DFT results

optB88-vdW predicts that Ti₃WN₄ [P3m1] has a mean density of states in a window of roughly ±0.2 eV centred on EF of 0.659 states/eV per atom.
PBEsol predicts that elpasolite BiAgCs₂Br₆ (+1.5% biaxial (001) strain at constant perpendicular cell length) has an elastic strain energy of 2.701 meV atom⁻¹ and an average in-plane stress (tensile positive) of 0.828 GPa.
r2SCAN+D3(BJ)-ATM gives V₂InLuO₈ [I-4] (remark: doubtful) an orientationally averaged effective hole mass (harmonic average) of 2.456 m₀.
HSE06 gives NiCoMn₂ [I-4m2] (remark: doubtful) an atomic volume of 14 Å³ per atom.
r2SCAN predicts that BiLiS₂ [R-3m] (under biaxial strain of -0.75% in the (0001) plane) has a (0001) out-of-plane strain of 0.502 %.
optB86b-vdW gives InV₄GeN₂ [P-6m2] an atomic volume of 12 Å³ per atom.
HSE06 predicts that TaNbW2Mo8 [P-1] (+2.4% biaxial strain in the (100) plane, other dimensions held) has a mean density of states in a window of roughly ±0.4 eV centred on EF of 0.388 states/eV per atom, an elastic strain energy of 34.74 meV atom⁻¹ and an average in-plane stress (tensile positive) of 13.76 GPa.
BEEF-vdW gives SC16 GaAs (+3% [001] uniaxial strain) a lowest zone-center optical phonon frequency (negative if imaginary) of 62.95 1/cm.
PET-OMAD-S (machine-learned potential) gives Rb₃I₂Cl [Cmcm] an atomic volume of 44 Å³ per atom.
PBEsol gives LiN₃ [I4/mcm] a conduction-band effective mass of 1.00 m₀.
SevenNet-0 (machine-learned potential) predicts that Hg₄Zn₂TeSe₅ [Cm] has an enthalpy of formation of -0.4 eV per atom.
vdW-DF-cx predicts that CdCaF₄ [P4/mmm] has an enthalpy of mixing ΔH_mix from the Fm-3m end members CaF₂ and CdF₂ of -5.450 meV atom⁻¹.
r2SCAN gives Al₂RbKS₄ [Pm] a lowest zone-center optical phonon frequency (negative if imaginary) of 30.10 1/cm, a mean electronic dielectric constant ε∞ of 2.997 and a static refractive index n(0) averaged over directions of 1.731.
PBEsol predicts that Mg2ZnO3 [I4/mmm] (remark: without LO-TO splitting) has an ω_max(Γ) of 558 1/cm.
r2SCAN predicts that SnMgPSb [I2₁2₁2₁] (using the MgSnPAs cell parameters) has a theoretical band gap Eg of 0.9 eV.
r2SCAN gives InPt₂Fe [P4/mmm] (remark: not the ground state) a theoretical band gap Eg of 0.0 eV.
PBEsol predicts that VTaMg₄As₆ [Cm] has an enthalpy of formation of -0.2 eV per atom.
vdW-DF-C09 gives TaLaCa₂O₆ [R-3] a conduction-band effective mass of 0.73 m₀.
PET-OMat-S (machine-learned potential) gives Al₂AuNb [P4/mmm] (under biaxial strain of +1% in the (100) plane) (remark: without LO-TO splitting) an ω_max(Γ) of 309 1/cm.
SevenNet-l3i5 (machine-learned potential) gives TiMoN [Imma] (remark: doubtful: it relaxed to a cell whose proportions differ from the given one's by over 8%) a lowest zone-center optical phonon frequency (negative if imaginary) of 135.2 1/cm.
OFR2 predicts that CsRbAu2Te2Se4 [C2] has an enthalpy of formation of -0.5 eV per atom.
r2SCANh gives HfSn2S5Se [Cm] (-4.5% uniaxial strain along [001]) a theoretical band gap Eg of 1.5 eV.
vdW-DF3-opt2 predicts that ordered Hf₀.₅Zr₀.₅Cu [P4mm] (using the HfZrAg₂ cell parameters) has a mean density of states in a window of roughly ±0.2 eV centred on EF of 0.643 states/eV per atom and an average Fermi velocity of 4.129 10⁵ m/s.
r2SCAN+SOC predicts that PbGeTe₄ [I422] (under biaxial strain of +1% in the (001) plane) has a theoretical band gap Eg of 0.0 eV.